Computed values

monoclinic Bi$_2$Sb$_2$Se$_3$Te$_3$ [C2/m] was studied in PBE+D3(BJ), where its ΔE$_{mix}$ vs. C2/m Sb$_4$Se$_3$Te$_3$ and C2/m Bi$_4$Se$_3$Te$_3$ equals -3.302 meV per atom.